Computed values

Ga4Zn4Y3 (space group Immm, #71) by DFT (r2SCAN) → states at the Fermi level per eV per atom of its element (Y 4d) 0.44, states at the Fermi level per eV per atom of its element (Zn 3d) 0.008, states at the Fermi level per eV per atom of its element (Ga 4s) 0.011, states at the Fermi level per eV per atom of its element (Ga 4p) 0.17
AlFeY4 (space group C2/m, #12) by DFT (r2SCAN) → states at the Fermi level per eV per atom of its element (Y 4d) 0.67, states at the Fermi level per eV per atom of its element (Fe 3d) 0.64, states at the Fermi level per eV per atom of its element (Al 3p) 0.26
ZrRhPdGa (space group F-43m) by DFT (r2SCAN) → states at the Fermi level per eV per atom of its element (Zr 4d) 0.63, states at the Fermi level per eV per atom of its element (Rh 4d) 0.80, states at the Fermi level per eV per atom of its element (Pd 4d) 0.39, states at the Fermi level per eV per atom of its element (Ga 4s) 0.044, states at the Fermi level per eV per atom of its element (Ga 4p) 0.55
In3ZrY2 (space group P4/mmm, #123) by DFT (r2SCAN) → states at the Fermi level per eV per atom of its element (Y 4d) 0.85, states at the Fermi level per eV per atom of its element (Zr 4d) 1.23, states at the Fermi level per eV per atom of its element (In 5s) 0.035, states at the Fermi level per eV per atom of its element (In 5p) 0.27
Ca2Au3Ge (space group Pmm2) by DFT (r2SCAN) → states at the Fermi level per eV per atom of its element (Ca 3d) 0.26, states at the Fermi level per eV per atom of its element (Au 5d) 0.052, states at the Fermi level per eV per atom of its element (Ge 4s) 0.040, states at the Fermi level per eV per atom of its element (Ge 4p) 0.46
GaAu2Ag6 (space group C2/m, #12) by DFT (r2SCAN) → states at the Fermi level per eV per atom of its element (Ag 4d) 0.040, states at the Fermi level per eV per atom of its element (Au 5d) 0.090, states at the Fermi level per eV per atom of its element (Ga 4s) 0.14, states at the Fermi level per eV per atom of its element (Ga 4p) 0.42
AgPd2Ca6 (space group Immm, #71) by DFT (r2SCAN) → states at the Fermi level per eV per atom of its element (Ca 3d) 0.48, states at the Fermi level per eV per atom of its element (Pd 4d) 0.097, states at the Fermi level per eV per atom of its element (Ag 4d) 0.036
W3TiN4 (space group Pm-3m, #221) by DFT (r2SCAN) → states at the Fermi level per eV per atom of its element (Ti 3d) 0.63, states at the Fermi level per eV per atom of its element (W 5d) 1.05, states at the Fermi level per eV per atom of its element (N 2p) 0.17
LaMgRhSn2 (space group P4/nmm) by DFT (r2SCAN) → states at the Fermi level per eV per atom of its element (La 5d) 0.56, states at the Fermi level per eV per atom of its element (La 4f) 0.087, states at the Fermi level per eV per atom of its element (Rh 4d) 0.47, states at the Fermi level per eV per atom of its element (Sn 5s) 0.032, states at the Fermi level per eV per atom of its element (Sn 5p) 0.36
Zn4AuCuNi2 (space group R-3m, #166) by DFT (r2SCAN) → states at the Fermi level per eV per atom of its element (Ni 3d) 0.63, states at the Fermi level per eV per atom of its element (Cu 3d) 0.080, states at the Fermi level per eV per atom of its element (Au 5d) 0.073, states at the Fermi level per eV per atom of its element (Zn 3d) 0.008
Ir8Rh2Ni (space group C2/m, #12) by DFT (r2SCAN) → states at the Fermi level per eV per atom of its element (Ni 3d) 1.18, states at the Fermi level per eV per atom of its element (Rh 4d) 1.05, states at the Fermi level per eV per atom of its element (Ir 5d) 0.88
Ga2Pt5La (space group Immm, #71) by DFT (r2SCAN) → states at the Fermi level per eV per atom of its element (La 5d) 0.67, states at the Fermi level per eV per atom of its element (La 4f) 0.067, states at the Fermi level per eV per atom of its element (Pt 5d) 0.28, states at the Fermi level per eV per atom of its element (Ga 4s) 0.062, states at the Fermi level per eV per atom of its element (Ga 4p) 0.36
SnZnIrCa (space group Cmc2_1, #36) by DFT (r2SCAN) → states at the Fermi level per eV per atom of its element (Ca 3d) 0.28, states at the Fermi level per eV per atom of its element (Ir 5d) 0.49, states at the Fermi level per eV per atom of its element (Zn 3d) 0.012, states at the Fermi level per eV per atom of its element (Sn 5s) 0.033, states at the Fermi level per eV per atom of its element (Sn 5p) 0.49
YSc4Mg5 (space group P4/mmm) by DFT (r2SCAN) → states at the Fermi level per eV per atom of its element (Y 4d) 1.32, states at the Fermi level per eV per atom of its element (Sc 3d) 1.39
Ca2NiPdSn4 (space group Amm2) by DFT (r2SCAN) → states at the Fermi level per eV per atom of its element (Ca 3d) 0.26, states at the Fermi level per eV per atom of its element (Ni 3d) 0.37, states at the Fermi level per eV per atom of its element (Pd 4d) 0.15, states at the Fermi level per eV per atom of its element (Sn 5s) 0.067, states at the Fermi level per eV per atom of its element (Sn 5p) 0.28
IrNi3Y2Si4 (space group P-4m2, #115) by DFT (r2SCAN) → states at the Fermi level per eV per atom of its element (Y 4d) 0.56, states at the Fermi level per eV per atom of its element (Ni 3d) 0.40, states at the Fermi level per eV per atom of its element (Ir 5d) 0.58, states at the Fermi level per eV per atom of its element (Si 3p) 0.26
Pd2NiMg3 (space group P4/mmm, #123) by DFT (r2SCAN) → states at the Fermi level per eV per atom of its element (Ni 3d) 0.41, states at the Fermi level per eV per atom of its element (Pd 4d) 0.18
InAu4 (space group C2/m, #12) by DFT (r2SCAN) → states at the Fermi level per eV per atom of its element (Au 5d) 0.080, states at the Fermi level per eV per atom of its element (In 5s) 0.18, states at the Fermi level per eV per atom of its element (In 5p) 0.34
Zn3RuCa2 (space group R-3m, #166) by DFT (r2SCAN) → states at the Fermi level per eV per atom of its element (Ca 3d) 0.44, states at the Fermi level per eV per atom of its element (Ru 4d) 0.56, states at the Fermi level per eV per atom of its element (Zn 3d) 0.008
NiMg3Y4 (space group P4/mmm, #123) by DFT (r2SCAN) → states at the Fermi level per eV per atom of its element (Y 4d) 1.08, states at the Fermi level per eV per atom of its element (Ni 3d) 0.47
CoTa2Ti2 (space group I4/mmm, #139) by DFT (r2SCAN) → states at the Fermi level per eV per atom of its element (Ti 3d) 0.91, states at the Fermi level per eV per atom of its element (Ta 5d) 1.16, states at the Fermi level per eV per atom of its element (Co 3d) 0.28
IrRh4Fe3 (space group Pmma, #51) by DFT (r2SCAN) → states at the Fermi level per eV per atom of its element (Fe 3d) 0.60, states at the Fermi level per eV per atom of its element (Rh 4d) 0.60, states at the Fermi level per eV per atom of its element (Ir 5d) 0.92
Co2TaGa (space group Fm-3m) by DFT (r2SCAN) → states at the Fermi level per eV per atom of its element (Co 3d) 0.15, states at the Fermi level per eV per atom of its element (Ta 5d) 0.29, states at the Fermi level per eV per atom of its element (Ga 4s) 0.005, states at the Fermi level per eV per atom of its element (Ga 4p) 0.091
In8ZnLa2 (space group P4/mmm, #123) by DFT (r2SCAN) → states at the Fermi level per eV per atom of its element (La 5d) 0.50, states at the Fermi level per eV per atom of its element (La 4f) 0.14, states at the Fermi level per eV per atom of its element (Zn 3d) 0.014, states at the Fermi level per eV per atom of its element (In 5s) 0.088, states at the Fermi level per eV per atom of its element (In 5p) 0.30